Computed values

SrAl2HfO6 (Imm2), on the lattice of SrAl2TiO6 by PBE+U -> theoretical VBM–CBM gap 4.01 eV